DFT results

orthorhombic Sn3SiO8 (Cmmm), pressure: 15 GPa
functional: HSE06 hybrid DFT
calculated direct gap Eg,dir: 3.613 eV

MoWS4, atomically thin sheet, +3% in-plane uniaxial strain perpendicular to the shortest lattice vector
functional: HSEsol
calculated direct gap Eg,dir: 2.123 eV

trigonal GeBi2Sb2Te7 (P3m1)
functional: LAK
calculated direct gap Eg,dir: 0.318 eV

rhombohedral Mg2Zn5STe6 (R3m), lattice parameters set to Cd2Zn5STe6 values
functional: DFT (PBE)
calculated direct gap Eg,dir: 0.649 eV